Relaxed structures from a DFT study of an adlayer of atomic F on Al-terminated NiAl(100)

They can include metastable forms and reference structures, such as a clean host or a free molecule. Learned potentials proposed many of the starting structures, and made any amorphous part.

A slab (Al48F16Ni36), relaxed in rev-vdW-DF2 with the first 48 atoms held:
100
Lattice="10.3862 0 0 -3.9947 9.5872 0 0 0 25" pbc="T T F"
Al 1.997 0.4 6
Al 5.992 1.198 6
Al -0.399 1.997 6
Al 3.595 2.796 6
Al 7.59 3.595 6
Al 1.198 4.394 6
Al 5.193 5.193 6
Al -1.198 5.992 6
Al 2.796 6.791 6
Al 6.791 7.59 6
Al 0.399 8.389 6
Al 4.394 9.188 6
Ni 0 0 7.44
Ni 3.995 0.799 7.44
Ni 7.989 1.598 7.44
Ni 1.598 2.397 7.44
Ni 5.593 3.196 7.44
Ni -0.799 3.995 7.44
Ni 3.196 4.794 7.44
Ni 7.19 5.593 7.44
Ni 0.799 6.392 7.44
Ni 4.794 7.19 7.44
Ni -1.598 7.989 7.44
Ni 2.397 8.788 7.44
Al 1.997 0.4 8.881
Al 5.992 1.198 8.881
Al -0.399 1.997 8.881
Al 3.595 2.796 8.881
Al 7.59 3.595 8.881
Al 1.198 4.394 8.881
Al 5.193 5.193 8.881
Al -1.198 5.992 8.881
Al 2.796 6.791 8.881
Al 6.791 7.59 8.881
Al 0.399 8.389 8.881
Al 4.394 9.188 8.881
Ni 0 0 10.321
Ni 3.995 0.799 10.321
Ni 7.989 1.598 10.321
Ni 1.598 2.397 10.321
Ni 5.593 3.196 10.321
Ni -0.799 3.995 10.321
Ni 3.196 4.794 10.321
Ni 7.19 5.593 10.321
Ni 0.799 6.392 10.321
Ni 4.794 7.19 10.321
Ni -1.598 7.989 10.321
Ni 2.397 8.788 10.321
Al 2.004 0.349 11.746
Al -0.438 1.991 11.741
Al 3.584 2.791 11.746
Al 1.21 4.357 11.74
Al 5.246 5.223 11.748
Al -1.153 5.955 11.746
Al 2.797 6.847 11.728
Al 6.82 7.563 11.726
Al 4.34 9.225 11.71
Al 5.945 1.226 11.771
Al 7.59 3.606 11.754
Al 0.396 8.385 11.77
Ni 1.532 2.27 13.122
Ni 5.586 3.274 13.132
Ni 3.269 4.873 13.077
Ni 0.876 6.346 13.111
Ni 4.815 7.241 13.109
Ni -1.576 7.891 13.119
Ni 6.36 9.566 13.076
Ni 3.931 0.782 13.191
Ni 7.91 1.655 13.161
Ni -0.803 3.943 13.175
Ni 7.31 5.568 13.194
Ni 2.202 8.911 13.331
Al 4.321 9.171 14.426
Al 3.548 2.863 14.522
Al 1.271 4.303 14.536
Al 2.814 6.799 14.624
Al 6.816 7.618 14.551
Al 1.956 0.322 14.829
Al -0.486 1.734 14.844
Al 5.227 5.422 14.825
Al -0.931 5.977 14.838
Al 5.927 1.386 14.899
Al 7.69 3.723 15.239
Al 0.654 8.554 15.395
F 2.413 3.569 15.77
F 8.968 0.323 15.905
F 0.954 1.433 15.913
F 4.573 2.302 15.851
F 0.404 5.069 15.874
F 3.772 5.799 15.863
F 6.008 6.758 15.886
F -2.842 8.6 15.851
F 3.313 0.12 16.006
F 7.058 2.208 16.031
F -1.117 2.959 15.975
F 6.072 4.342 15.958
F -0.548 7.33 15.976
F -2.058 5.237 16.055
F 1.885 7.349 16.076
F 5.726 0.151 16.247

A slab (Al48F16Ni36), relaxed in rev-vdW-DF2 with the first 48 atoms held:
100
Lattice="10.3862 0 0 -3.9947 9.5872 0 0 0 25" pbc="T T F"
Al 1.997 0.4 6
Al 5.992 1.198 6
Al -0.399 1.997 6
Al 3.595 2.796 6
Al 7.59 3.595 6
Al 1.198 4.394 6
Al 5.193 5.193 6
Al -1.198 5.992 6
Al 2.796 6.791 6
Al 6.791 7.59 6
Al 0.399 8.389 6
Al 4.394 9.188 6
Ni 0 0 7.44
Ni 3.995 0.799 7.44
Ni 7.989 1.598 7.44
Ni 1.598 2.397 7.44
Ni 5.593 3.196 7.44
Ni -0.799 3.995 7.44
Ni 3.196 4.794 7.44
Ni 7.19 5.593 7.44
Ni 0.799 6.392 7.44
Ni 4.794 7.19 7.44
Ni -1.598 7.989 7.44
Ni 2.397 8.788 7.44
Al 1.997 0.4 8.881
Al 5.992 1.198 8.881
Al -0.399 1.997 8.881
Al 3.595 2.796 8.881
Al 7.59 3.595 8.881
Al 1.198 4.394 8.881
Al 5.193 5.193 8.881
Al -1.198 5.992 8.881
Al 2.796 6.791 8.881
Al 6.791 7.59 8.881
Al 0.399 8.389 8.881
Al 4.394 9.188 8.881
Ni 0 0 10.321
Ni 3.995 0.799 10.321
Ni 7.989 1.598 10.321
Ni 1.598 2.397 10.321
Ni 5.593 3.196 10.321
Ni -0.799 3.995 10.321
Ni 3.196 4.794 10.321
Ni 7.19 5.593 10.321
Ni 0.799 6.392 10.321
Ni 4.794 7.19 10.321
Ni -1.598 7.989 10.321
Ni 2.397 8.788 10.321
Al 1.994 0.33 11.725
Al -0.436 1.972 11.726
Al 3.576 2.814 11.736
Al 7.59 3.613 11.746
Al 2.791 6.841 11.745
Al 6.844 7.554 11.739
Al 4.367 9.219 11.715
Al 5.92 1.224 11.751
Al 1.204 4.387 11.773
Al 5.238 5.234 11.751
Al -1.138 5.954 11.795
Al 0.415 8.382 11.769
Ni 3.885 0.768 13.146
Ni 7.852 1.635 13.113
Ni 1.573 2.267 13.065
Ni 5.564 3.263 13.104
Ni 3.267 4.922 13.109
Ni 4.808 7.259 13.098
Ni 2.391 8.876 13.139
Ni 6.384 9.534 13.066
Ni 7.309 5.573 13.204
Ni 0.875 6.416 13.21
Ni -1.483 7.93 13.215
Ni -0.822 3.853 13.252
Al 3.543 2.856 14.507
Al -0.385 1.898 14.612
Al 1.284 4.337 14.555
Al 6.827 7.581 14.566
Al 4.418 9.277 14.555
Al 1.871 0.348 14.845
Al 5.803 1.274 14.796
Al 5.133 5.447 14.823
Al 7.305 3.631 14.896
Al 2.845 7 14.855
Al -1.114 5.638 14.959
Al 0.23 8.29 15.284
F 9.073 0.855 15.807
F 4.473 2.132 15.831
F 2.467 3.626 15.757
F 0.98 1.621 15.854
F 6.991 2.136 15.901
F 5.83 4.247 15.916
F 0.308 4.868 15.95
F 3.711 5.811 15.922
F 6.084 6.641 15.894
F 3.79 8.276 15.887
F -3.116 8.731 15.861
F 1.51 9.508 15.919
F 1.489 7.169 16.047
F 8.273 4.584 16.093
F -0.962 7.045 16.064
F -0.868 9.523 16.088

A slab (Al48F20Ni36), relaxed in rev-vdW-DF2 with the first 48 atoms held:
104
Lattice="10.3862 0 0 -3.9947 9.5872 0 0 0 25" pbc="T T F"
Al 1.997 0.4 6
Al 5.992 1.198 6
Al -0.399 1.997 6
Al 3.595 2.796 6
Al 7.59 3.595 6
Al 1.198 4.394 6
Al 5.193 5.193 6
Al -1.198 5.992 6
Al 2.796 6.791 6
Al 6.791 7.59 6
Al 0.399 8.389 6
Al 4.394 9.188 6
Ni 0 0 7.44
Ni 3.995 0.799 7.44
Ni 7.989 1.598 7.44
Ni 1.598 2.397 7.44
Ni 5.593 3.196 7.44
Ni -0.799 3.995 7.44
Ni 3.196 4.794 7.44
Ni 7.19 5.593 7.44
Ni 0.799 6.392 7.44
Ni 4.794 7.19 7.44
Ni -1.598 7.989 7.44
Ni 2.397 8.788 7.44
Al 1.997 0.4 8.881
Al 5.992 1.198 8.881
Al -0.399 1.997 8.881
Al 3.595 2.796 8.881
Al 7.59 3.595 8.881
Al 1.198 4.394 8.881
Al 5.193 5.193 8.881
Al -1.198 5.992 8.881
Al 2.796 6.791 8.881
Al 6.791 7.59 8.881
Al 0.399 8.389 8.881
Al 4.394 9.188 8.881
Ni 0 0 10.321
Ni 3.995 0.799 10.321
Ni 7.989 1.598 10.321
Ni 1.598 2.397 10.321
Ni 5.593 3.196 10.321
Ni -0.799 3.995 10.321
Ni 3.196 4.794 10.321
Ni 7.19 5.593 10.321
Ni 0.799 6.392 10.321
Ni 4.794 7.19 10.321
Ni -1.598 7.989 10.321
Ni 2.397 8.788 10.321
Al 5.931 1.239 11.744
Al -0.339 1.957 11.745
Al 7.529 3.636 11.744
Al 1.26 4.353 11.745
Al -1.259 6.033 11.745
Al 2.858 6.751 11.745
Al 0.338 8.429 11.744
Al 4.455 9.147 11.745
Al 1.997 0.4 11.799
Al 3.595 2.796 11.799
Al 5.193 5.193 11.8
Al 6.791 7.59 11.799
Ni 7.989 1.598 12.842
Ni -0.798 3.995 12.843
Ni 0.801 6.39 12.843
Ni 2.395 8.789 12.843
Ni 10.366 0.014 13.309
Ni 4.015 0.785 13.308
Ni 1.578 2.41 13.309
Ni 5.613 3.182 13.308
Ni 3.176 4.807 13.31
Ni 7.211 5.58 13.307
Ni 4.775 7.204 13.309
Ni -1.579 7.977 13.307
F 7.192 0.398 14.647
F 8.791 2.795 14.647
F 0.002 5.193 14.648
F 1.599 7.589 14.646
Al 1.998 0.399 14.713
Al 3.597 2.795 14.713
Al 5.194 5.192 14.713
Al 6.791 7.59 14.713
Al 5.756 1.357 15.211
Al -0.161 1.838 15.214
Al 7.354 3.752 15.211
Al 1.437 4.235 15.215
Al -1.434 6.15 15.212
Al 3.035 6.632 15.216
Al 0.164 8.547 15.213
Al 4.633 9.029 15.215
F 9.022 0.91 16.211
F 1.07 1.018 16.182
F 4.526 2.176 16.181
F 6.96 2.285 16.207
F 0.234 3.307 16.211
F 2.669 3.414 16.182
F 6.123 4.573 16.18
F -1.829 4.681 16.207
F 1.831 5.703 16.212
F 4.267 5.811 16.182
F -2.665 6.97 16.18
F -0.231 7.079 16.209
F 3.428 8.1 16.211
F 5.863 8.208 16.183
F -1.066 9.369 16.181
F 1.367 9.476 16.209

A slab (Al48F20Ni36), relaxed in rev-vdW-DF2 with the first 48 atoms held:
104
Lattice="10.3862 0 0 -3.9947 9.5872 0 0 0 25" pbc="T T F"
Al 1.997 0.4 6
Al 5.992 1.198 6
Al -0.399 1.997 6
Al 3.595 2.796 6
Al 7.59 3.595 6
Al 1.198 4.394 6
Al 5.193 5.193 6
Al -1.198 5.992 6
Al 2.796 6.791 6
Al 6.791 7.59 6
Al 0.399 8.389 6
Al 4.394 9.188 6
Ni 0 0 7.44
Ni 3.995 0.799 7.44
Ni 7.989 1.598 7.44
Ni 1.598 2.397 7.44
Ni 5.593 3.196 7.44
Ni -0.799 3.995 7.44
Ni 3.196 4.794 7.44
Ni 7.19 5.593 7.44
Ni 0.799 6.392 7.44
Ni 4.794 7.19 7.44
Ni -1.598 7.989 7.44
Ni 2.397 8.788 7.44
Al 1.997 0.4 8.881
Al 5.992 1.198 8.881
Al -0.399 1.997 8.881
Al 3.595 2.796 8.881
Al 7.59 3.595 8.881
Al 1.198 4.394 8.881
Al 5.193 5.193 8.881
Al -1.198 5.992 8.881
Al 2.796 6.791 8.881
Al 6.791 7.59 8.881
Al 0.399 8.389 8.881
Al 4.394 9.188 8.881
Ni 0 0 10.321
Ni 3.995 0.799 10.321
Ni 7.989 1.598 10.321
Ni 1.598 2.397 10.321
Ni 5.593 3.196 10.321
Ni -0.799 3.995 10.321
Ni 3.196 4.794 10.321
Ni 7.19 5.593 10.321
Ni 0.799 6.392 10.321
Ni 4.794 7.19 10.321
Ni -1.598 7.989 10.321
Ni 2.397 8.788 10.321
Al 5.934 1.191 11.737
Al -0.405 1.962 11.712
Al 3.572 2.787 11.747
Al 2.863 6.789 11.723
Al 6.802 7.546 11.731
Al 0.413 8.473 11.722
Al 4.365 9.192 11.748
Al 2.029 0.404 11.755
Al 7.551 3.647 11.752
Al 1.196 4.392 11.768
Al 5.215 5.214 11.779
Al -1.185 5.921 11.765
Ni -3.975 9.54 12.864
Ni 0.928 6.658 13.023
Ni 7.73 1.714 13.135
Ni 5.55 3.199 13.127
Ni -0.893 3.688 13.13
Ni 3.229 4.75 13.139
Ni -1.476 7.843 13.073
Ni 3.917 0.841 13.234
Ni 2.473 8.803 13.175
Ni 1.58 2.404 13.307
Ni 7.193 5.697 13.292
Ni 4.841 7.21 13.298
F -0.015 5.268 14.405
F 9.251 0.737 14.582
Al 2.786 6.745 14.594
F -3.027 8.927 14.671
Al 1.48 4.317 14.808
Al 5.27 5.026 14.838
Al 0.115 8.466 14.832
Al 6.006 0.93 14.875
Al 3.874 2.712 14.875
Al 7.783 3.668 14.892
Al -1.459 6.298 15.095
Al 1.983 0.809 15.196
Al -0.279 2.26 15.201
Al 4.191 8.939 15.185
Al 6.403 7.437 15.259
F 6.423 3.999 15.929
F 4.015 4.209 15.903
F 2.005 5.655 15.854
F 1.3 9.137 15.919
F 5.155 1.98 15.996
F -0.105 7.058 15.987
F 7.339 0.604 16.103
F 8.63 2.569 16.121
F -1.722 4.873 16.051
F 3.289 7.637 16.071
F -1.08 9.245 16.099
F 2.76 2.144 16.168
F 0.585 3.588 16.156
F 5.48 6.187 16.194
F 0.577 1.13 16.301
F -2.585 7.138 16.285
F 5.538 8.613 16.325

A slab (Al48F23Ni36), relaxed in rev-vdW-DF2 with the first 48 atoms held:
107
Lattice="10.3862 0 0 -3.9947 9.5872 0 0 0 25" pbc="T T F"
Al 1.997 0.4 6
Al 5.992 1.198 6
Al -0.399 1.997 6
Al 3.595 2.796 6
Al 7.59 3.595 6
Al 1.198 4.394 6
Al 5.193 5.193 6
Al -1.198 5.992 6
Al 2.796 6.791 6
Al 6.791 7.59 6
Al 0.399 8.389 6
Al 4.394 9.188 6
Ni 0 0 7.44
Ni 3.995 0.799 7.44
Ni 7.989 1.598 7.44
Ni 1.598 2.397 7.44
Ni 5.593 3.196 7.44
Ni -0.799 3.995 7.44
Ni 3.196 4.794 7.44
Ni 7.19 5.593 7.44
Ni 0.799 6.392 7.44
Ni 4.794 7.19 7.44
Ni -1.598 7.989 7.44
Ni 2.397 8.788 7.44
Al 1.997 0.4 8.881
Al 5.992 1.198 8.881
Al -0.399 1.997 8.881
Al 3.595 2.796 8.881
Al 7.59 3.595 8.881
Al 1.198 4.394 8.881
Al 5.193 5.193 8.881
Al -1.198 5.992 8.881
Al 2.796 6.791 8.881
Al 6.791 7.59 8.881
Al 0.399 8.389 8.881
Al 4.394 9.188 8.881
Ni 0 0 10.321
Ni 3.995 0.799 10.321
Ni 7.989 1.598 10.321
Ni 1.598 2.397 10.321
Ni 5.593 3.196 10.321
Ni -0.799 3.995 10.321
Ni 3.196 4.794 10.321
Ni 7.19 5.593 10.321
Ni 0.799 6.392 10.321
Ni 4.794 7.19 10.321
Ni -1.598 7.989 10.321
Ni 2.397 8.788 10.321
Al 1.975 0.38 11.714
Al 5.979 1.21 11.697
Al 3.634 2.804 11.732
Al 7.626 3.583 11.744
Al -1.182 5.983 11.725
Al 6.805 7.545 11.723
Al 0.381 8.373 11.706
Al 1.202 4.446 11.834
Al 5.217 5.225 11.78
Al -0.427 1.976 11.861
Al 2.793 6.839 11.922
Al 4.317 9.169 11.86
Ni 3.981 0.776 13.026
Ni 6.395 9.44 13.012
Ni 7.813 1.586 13.113
Ni 1.667 2.39 13.054
Ni 5.71 3.206 13.103
Ni -0.802 4.06 13.088
Ni 3.29 4.743 13.058
Ni 7.269 5.557 13.065
Ni -1.606 7.948 13.14
Ni 0.626 6.525 13.198
Ni 2.157 8.941 13.2
Ni 4.951 7.218 13.264
Al 1.813 0.581 14.519
Al 0.151 8.543 14.679
Al 5.523 1.485 14.754
Al 2.861 3.249 14.85
Al 4.064 5.878 15.023
Al -1.584 6.171 14.976
F 8.672 3.355 15.065
Al 6.831 4.071 15.081
F 2.084 6.177 15.224
Al 6.166 8.248 15.199
F 8.418 1.046 15.636
F 3.049 8.326 15.591
F 0.537 0.275 15.732
F 4.179 2.385 15.742
F 3.029 0.033 15.755
F 5.302 4.79 15.788
F -2.701 7.539 15.856
F -0.246 5.327 15.975
F 7.683 5.288 16.099
F 0.653 7.947 16.339
F 6.04 0.774 16.36
F 2.105 3.877 16.351
F 0.086 2.555 16.604
F 6.95 3.031 16.632
Al 8.701 2.564 16.75
F 3.761 6.265 16.829
Al 2.152 7.072 16.791
F 5.194 8.498 16.758
Al 3.646 9.5 16.824
Al 0.578 4.204 17.397
F -1.261 3.947 17.837
F 1.286 5.92 17.805
F 8.248 1.211 17.942
F 2.749 8.381 17.944
F 1.15 3.587 18.838

A slab (Al48F23Ni36), relaxed in rev-vdW-DF2 with the first 48 atoms held:
107
Lattice="10.3862 0 0 -3.9947 9.5872 0 0 0 25" pbc="T T F"
Al 1.997 0.4 6
Al 5.992 1.198 6
Al -0.399 1.997 6
Al 3.595 2.796 6
Al 7.59 3.595 6
Al 1.198 4.394 6
Al 5.193 5.193 6
Al -1.198 5.992 6
Al 2.796 6.791 6
Al 6.791 7.59 6
Al 0.399 8.389 6
Al 4.394 9.188 6
Ni 0 0 7.44
Ni 3.995 0.799 7.44
Ni 7.989 1.598 7.44
Ni 1.598 2.397 7.44
Ni 5.593 3.196 7.44
Ni -0.799 3.995 7.44
Ni 3.196 4.794 7.44
Ni 7.19 5.593 7.44
Ni 0.799 6.392 7.44
Ni 4.794 7.19 7.44
Ni -1.598 7.989 7.44
Ni 2.397 8.788 7.44
Al 1.997 0.4 8.881
Al 5.992 1.198 8.881
Al -0.399 1.997 8.881
Al 3.595 2.796 8.881
Al 7.59 3.595 8.881
Al 1.198 4.394 8.881
Al 5.193 5.193 8.881
Al -1.198 5.992 8.881
Al 2.796 6.791 8.881
Al 6.791 7.59 8.881
Al 0.399 8.389 8.881
Al 4.394 9.188 8.881
Ni 0 0 10.321
Ni 3.995 0.799 10.321
Ni 7.989 1.598 10.321
Ni 1.598 2.397 10.321
Ni 5.593 3.196 10.321
Ni -0.799 3.995 10.321
Ni 3.196 4.794 10.321
Ni 7.19 5.593 10.321
Ni 0.799 6.392 10.321
Ni 4.794 7.19 10.321
Ni -1.598 7.989 10.321
Ni 2.397 8.788 10.321
Al 6.034 1.187 11.703
Al 3.567 2.813 11.71
Al 7.561 3.61 11.723
Al 5.166 5.18 11.746
Al -1.203 6 11.732
Al 0.434 8.385 11.654
Al 1.946 0.426 11.818
Al 2.801 6.767 11.818
Al 6.784 7.627 11.83
Al -0.381 1.976 11.864
Al 1.181 4.397 11.853
Al 4.412 9.197 11.858
Ni 7.176 5.587 12.981
Ni -1.41 8.1 13.039
Ni 2.311 8.81 12.992
Ni 4.064 0.773 13.083
Ni 7.974 1.778 13.115
Ni 1.663 2.421 13.101
Ni 5.537 3.048 13.101
Ni 0.676 6.428 13.081
Ni -0.956 4.054 13.166
Ni 3.212 4.846 13.307
Ni 4.788 7.091 13.26
Ni 6.328 9.468 13.331
Al 3.572 2.721 14.47
Al 5.334 5.01 14.499
Al 6.17 1.138 14.741
Al 0.564 8.298 14.74
Al -0.81 5.818 15.027
F -2.444 6.735 15.039
Al -2.596 8.609 15.035
Al 8.085 3.367 15.21
F 3.499 9.566 15.306
F 6.705 4.537 15.498
Al 3.234 6.226 15.642
F 1.967 7.426 15.586
Al 5.108 8.879 15.653
F 5.038 0.129 15.794
F 0.718 5.002 15.803
F 6.812 2.228 16.036
F -0.388 7.372 16.032
F 2.255 0.22 16.099
F 4.511 5.035 16.139
F 3.844 2.316 16.201
F 9.299 2.407 16.221
F 1.501 2.677 16.178
F -1.57 4.763 16.274
F 4.287 7.469 16.426
F 6.679 8.268 16.398
F 9.059 0.261 17.218
Al 1.407 4.144 17.204
F 2.455 5.569 17.259
Al 2.58 1.537 17.365
Al -0.76 1.846 17.883
F 0.88 1.214 18.1
F 0.018 3.648 18.122
F 2.546 3.201 18.219
F 3.542 0.668 18.392
F 8.589 2.04 19.145
